DFT results

SCAN run on HfMo2O8, neutral O vacancy (2-fold site) in a sheet, 33-atom cell finished: E_vac − E_CBM = 5.4 eV
r2SCAN+D3(BJ) run on Sn3TeSe8 (space group R-3m), freestanding sheet, 1-layer-thick film finished: E_vac − E_CBM = 5.2 eV
DFT-r2SCAN run on Cu2SiO3 (space group Cmc2_1), (110) slab, d_slab = 14.0 Å finished: E_vac − E_CBM = 4.7 eV
DFT-PBEsol run on Cs2NiBr5 (space group I4mm), (100) slab, d_slab = 15.0 Å finished: E_vac − E_CBM = 5.5 eV
DFT-PBEsol run on Ca4InSb (space group P4/mmm), (101) surface, 17.2 Å film finished: E_vac − E_CBM = 1.1 eV
MS1 run on RbK2P (space group Fm-3m), (110) surface, 14.0 Å film finished: E_vac − E_CBM = 1.8 eV
rev-vdW-DF2 run on Sb2SeTe2 (space group C2/m), freestanding sheet, 1-layer-thick film finished: E_vac − E_CBM = 4.8 eV
DFT-r2SCAN run on Ti2Pt3S5Se5 (space group Cm), freestanding sheet, number of layers: 2 (remark: doubtful) finished: E_vac − E_CBM = 5.6 eV
DFT-r2SCAN run on Mg4CdTe5 (space group R3m), (11-20) surface, 4.6 Å film finished: E_vac − E_CBM = 2.9 eV
DFT-r2SCAN run on MgSnPAs (space group Cc), (010) slab, d_slab = 12.7 Å finished: E_vac − E_CBM = 4.3 eV
HLE16 run on Ra2TeF2 (space group I4/mmm), (100) slab, d_slab = 8.9 Å finished: E_vac − E_CBM = 1.9 eV
DFT-r2SCAN run on Al4AsSb3 (space group P3m1), (11-20) surface, 4.3 Å film finished: E_vac − E_CBM = 3.7 eV
DFT-HSE06 run on HgTlCl (space group P4/nmm), (100) slab, d_slab = 10.9 Å finished: E_vac − E_CBM = 3.6 eV
r2SCAN+D4 run on CdInPSe (space group R3m), (11-20) surface, 4.2 Å film finished: E_vac − E_CBM = 3.6 eV
PBEsol+D3(BJ) run on Bi2Sb4Se4Te5 (space group Cm), freestanding sheet, 1-layer-thick film (remark: doubtful) finished: E_vac − E_CBM = 4.4 eV
DFT (LDA) run on Ge5S2Se2Te (space group R3m), (11-20) slab, d_slab = 5.9 Å finished: E_vac − E_CBM = 4.3 eV
r2SCAN-L run on HgS (space group P4_2/mnm), (001) slab, d_slab = 12.5 Å finished: E_vac − E_CBM = 5.1 eV
DFT-PBEsol run on In3P2As (space group Cc), (010) slab, d_slab = 18.9 Å finished: E_vac − E_CBM = 4.3 eV
DFT-PBEsol run on MgNiO3 (space group R-3), (0001) slab, d_slab = 9.0 Å finished: E_vac − E_CBM = 6.2 eV
DFT-PBEsol run on ZnWO4, (001)-oriented film, ~8 Å thick ({101} of the parent tetragonal lattice) finished: E_vac − E_CBM = 5.0 eV
HISS run on NaO2Cl (space group C2/c), (110) surface, 12.9 Å film finished: E_vac − E_CBM = 1.0 eV
HISS run on Ca2MnI6, neutral I vacancy in a sheet, 36-atom cell (remark: doubtful) finished: E_vac − E_CBM = 2.6 eV
DFT-r2SCAN run on BaAu2P4 (space group Fddd), (100) slab, d_slab = 4.9 Å finished: E_vac − E_CBM = 3.4 eV
DFT-PBEsol run on YTaN2O (space group Pnma), (100) slab, d_slab = 8.5 Å finished: E_vac − E_CBM = 3.8 eV